DFT results

Y₂AuP₂O in C2/m was studied in DFT (r2SCAN), where its density of states within about 0.4 eV of the Fermi level equals 0.084 states/eV per atom. Hf₂Ti₂GeSi₇ in C2 was studied in hybrid DFT (HSE06), where its density of states within about 0.4 eV of the Fermi level equals 0.261 states/eV per atom. Li substituting for Ag in AgCd in Pm-3m (25% Li) was studied in DFT (r2SCAN), where its density of states within about 0.4 eV of the Fermi level equals 0.249 states/eV per atom. Pb substituting for Ge in D019 Fe3Ge in P63/mmc (16.7% Pb) was studied in DFT-LDA, where its density of states within about 0.4 eV of the Fermi level equals 0.773 states/eV per atom, its spin polarisation near the Fermi level equals -31.96 %, its net spin moment of the cell equals 39.24 μB and its largest spin moment on one atom equals 2.265 μB. Within rMS-RPBEl, La₄Fe₂AlGaC₂ in I4/mmm is found to have a density of states within about 0.4 eV of the Fermi level of 0.669 states/eV per atom, a spin polarisation near the Fermi level of 1.32 % and a largest spin moment on one atom of 1.393 μB. A neutral Ni vacancy in YbNi4P2 in P42/mnm (28-atom cell) was studied in DFT (PBEsol), where its density of states within about 0.4 eV of the Fermi level equals 1.806 states/eV per atom. Neutral interstitial boron in MgRh₃B in Amm2 (30-atom simulation cell) was studied in DFT (PBEsol), where its density of states within about 0.4 eV of the Fermi level equals 0.587 states/eV per atom. Ti₅Ge₃ in P3̄1m was studied in AM05, where its density of states within about 0.4 eV of the Fermi level equals 0.773 states/eV per atom. Within hybrid DFT (HSE06), ZrTiN in Pmmn is found to have a density of states within about 0.4 eV of the Fermi level of 0.508 states/eV per atom. Ti3FeAl3Si2 in P31m was studied in AM05, where its density of states within about 0.4 eV of the Fermi level equals 0.753 states/eV per atom. A neutral Mo vacancy (site 2 of 3) in Mo3Re2S10 in Cm (30-atom cell) was studied in rev-vdW-DF2 (remark: doubtful: the average over energy may be far from the value at the Fermi level itself, and can even change the other way), where its density of states within about 0.4 eV of the Fermi level equals 0.195 states/eV per atom. Within hybrid DFT (HSE06), antimony substituting for tellurium (next to 1 Pt and 2 V) in a sheet of PtV₂Te₆ (1 out of 18) is found to have a density of states within about 0.4 eV of the Fermi level of 0.205 states/eV per atom, a spin polarisation near the Fermi level of 12.09 % and a largest spin moment on one atom of 2.096 μB. Within MS-PBEl, lithium substituting for magnesium in MgNi₂Cu₃ in P6/mmm (1 out of 6) is found to have a density of states within about 0.4 eV of the Fermi level of 0.797 states/eV per atom. A neutral platinum-on-nickel antisite defect (site 5 of 5) in Fe₃PtNi₈ in P2/m (24-atom simulation cell) was studied in DFT-LDA, where its density of states within about 0.4 eV of the Fermi level equals 0.944 states/eV per atom, its spin polarisation near the Fermi level equals -56.13 %, its net spin moment of the cell equals 27.5 μB and its largest spin moment on one atom equals 2.863 μB. Within vdW-DF-cx, antiperovskite Ni₃InN is found to have a density of states within about 0.4 eV of the Fermi level of 0.473 states/eV per atom. SrCaYO3 in C2/m was studied in DFT (PBEsol), where its density of states within about 0.4 eV of the Fermi level equals 0.200 states/eV per atom and its energy of mixing from Ca2YO3 and Sr2YO3 in the P-3m1 structure equals 22.76 meV/atom. Within DFT (PBEsol), Rh7Pd in Fm-3m is found to have a density of states within about 0.4 eV of the Fermi level of 1.511 states/eV per atom. hexagonal close-packed Al was studied in vdW-DF3-opt1, where its density of states within about 0.4 eV of the Fermi level equals 0.421 states/eV per atom. Neutral interstitial lithium in ordered Sn₀.₅Si₃.₅C in Cm (30-atom simulation cell) was studied in DFT (r2SCAN), where its density of states within about 0.4 eV of the Fermi level equals 0.109 states/eV per atom. Within hybrid DFT (HSE06), CuO in P4₂/mmc is found to have a density of states within about 0.4 eV of the Fermi level of 0.388 states/eV per atom. Rhenium substituting for copper in L12 Au₃Cu (1 out of 8) was studied in DFT-LDA, where its density of states within about 0.4 eV of the Fermi level equals 0.463 states/eV per atom. A neutral niobium-site vacancy (site 2 of 3) in TiNb₅Mo₆ in Immm (24-atom simulation cell) was studied in r²SCAN+SOC, where its density of states within about 0.4 eV of the Fermi level equals 0.928 states/eV per atom. A neutral gold-site vacancy (site 1 of 2) in ordered Zr₁.₅Ti₁.₅Au in Pmm2 (32-atom simulation cell) was studied in BEEF-vdW, where its density of states within about 0.4 eV of the Fermi level equals 1.233 states/eV per atom. Copper substituting for silver (site 2 of 3) in Ni₂AgIn in P6̄m2 (1 out of 9) was studied in hybrid DFT (HSE06), where its density of states within about 0.4 eV of the Fermi level equals 0.467 states/eV per atom. Within HISS, neutral interstitial barium in BaLaTe₂ in R3m (28-atom simulation cell) is found to have a density of states within about 0.4 eV of the Fermi level of 0.463 states/eV per atom. Neutral interstitial hydrogen in Pd₅Sn in R32 (24-atom simulation cell) was studied in DFT (r2SCAN), where its density of states within about 0.4 eV of the Fermi level equals 0.608 states/eV per atom. Copper substituting for platinum in La₃Pt₂Zn₄ in C2/m (1 out of 6) was studied in DFT (PBEsol), where its density of states within about 0.4 eV of the Fermi level equals 0.718 states/eV per atom. A neutral zinc-site vacancy (4-fold site) in Sr₂Zn₃Ga₅ in P4̄m2 (30-atom simulation cell) was studied in DFT-LDA, where its density of states within about 0.4 eV of the Fermi level equals 0.343 states/eV per atom. Sc₄CoPd₂Zn in R3̄m was studied in HSEsol, where its density of states within about 0.4 eV of the Fermi level equals 0.460 states/eV per atom. Hafnium substituting for yttrium (next to 4 Al and 4 Zn) in Y₄ZnAl₃ in P4/mmm (12.5% Hf-doped) was studied in r²SCAN+SOC, where its density of states within about 0.4 eV of the Fermi level equals 0.461 states/eV per atom. A neutral aluminum-site vacancy in antiperovskite Sm₃AlC (40-atom simulation cell) was studied in DFT (PBEsol), where its density of states within about 0.4 eV of the Fermi level equals 4.382 states/eV per atom, its spin polarisation near the Fermi level equals 79.00 % and its largest spin moment on one atom equals 5.333 μB. Within DFT (r2SCAN), a neutral Mg-on-Au antisite in Mg2Au in Pnma (24-atom cell) is found to have a density of states within about 0.4 eV of the Fermi level of 0.323 states/eV per atom.